Simulation summary

[harmonic transition-state theory on RPBE//rev-vdW-DF2] the reaction Ru(EtCp)(dmpd)* → Ru(EtCp)* + dmpd* on Ru(10-15), dmpd: 2,4-dimethylpentadienyl (remark: the barrier may be far too high, as the path may not begin at the reactant's lowest pose): log10 of the forward rate constant in s⁻¹ (200 °C) = 4.7, log10 of the forward rate constant in s⁻¹ (300 °C) = 6.1, log10 of the forward rate constant in s⁻¹ (400 °C) = 7.1, log10 of the backward rate constant in s⁻¹ (300 °C, per site at unit coverages) = -11.1, log10 of the reaction probability per collision from the gas (300 °C) = 0.0
[harmonic transition-state theory on rev-vdW-DF2] reaction Mo(C6H6)* → Mo(cyclo[CCHCHCHCHCH])* + H* on Mo(111) (remark: this method missed its lab check on barriers): log10 of the forward rate constant in s⁻¹ (200 °C) = 5.8, log10 of the forward rate constant in s⁻¹ (300 °C) = 6.9, log10 of the forward rate constant in s⁻¹ (400 °C) = 7.8, log10 of the backward rate constant in s⁻¹ (300 °C, per site at unit coverages) = 4.6
[harmonic transition-state theory on optB88-vdW//rev-vdW-DF2] reaction Rh(Cp)* + O* → Rh(cyclo[CCHCHCHCH])* + OH* on Rh(111) (remark: the same calculation in rev-vdW-DF2 missed its lab check on barriers): log10 of the forward rate constant in s⁻¹ (200 °C, per site at unit coverages) = -3.5, log10 of the forward rate constant in s⁻¹ (300 °C, per site at unit coverages) = -0.7, log10 of the forward rate constant in s⁻¹ (400 °C, per site at unit coverages) = 1.3, log10 of the backward rate constant in s⁻¹ (300 °C, per site at unit coverages) = 2.5
[harmonic transition-state theory on RPBE//rev-vdW-DF2] reaction Ir(EtCp)(cod)* → Ir(cyclo[CCH2CH2CHCHCH2CH2CH])(EtCp)* + H* on Ir(111) precovered with 1.2 (EtCp) per nm², 1.61 nm² cell, cod: 1,5-cyclooctadiene (remark: may be too fast, as any rise to the separated fragments isn't counted; the reactant is unbound in this method, so this means little): log10 of the forward rate constant in s⁻¹ (200 °C) = 3.2, log10 of the forward rate constant in s⁻¹ (300 °C) = 4.9, log10 of the forward rate constant in s⁻¹ (400 °C) = 6.1